DFT results

We ran optB88-vdW on cubic Ag1 Zr1 (Pm-3m) (remark: doubtful: it includes the strain energy of another functional's geometry) and found that its energy relative to the P4/nmm structure is 145.6 meV/atom.
We ran GGA-PBE on rhombohedral Cd1 Ti1 (R-3m) (remark: doubtful: it includes the strain energy of another functional's geometry) and found that its energy relative to the P4/nmm structure is 167.2 meV/atom.
When tetragonal ordered PbS0.5Se0.5 (P4mm) is calculated with LDA (VWN) (remark: doubtful: it includes the strain energy of another functional's geometry), the energy relative to the P4/nmm structure is 3.09 meV/atom.
We ran LDA on hexagonal iron selenide (P63/mmc) (remark: doubtful: it includes the strain energy of another functional's geometry) and found that its energy relative to the P4/nmm structure is 169.2 meV/atom.
When cubic tin monoxide (F-43m) is calculated with optB88-vdW, the energy relative to the P4/nmm structure is 470.6 meV/atom.
We ran PET-OMat-S (machine-learned potential) on WS3 (P-421m) (remark: doubtful: it includes the strain energy of another functional's geometry) and found that its energy relative to the P4/nmm structure is -146.3 meV/atom.
When rhombohedral Co1 Ni1 (R-3m) is calculated with LDA (remark: doubtful: it includes the strain energy of another functional's geometry), the energy relative to the P4/nmm structure is 1.55 meV/atom.
When LaOF (F-43m) is calculated with GGA-PBE, the energy relative to the P4/nmm structure is 61.47 meV/atom.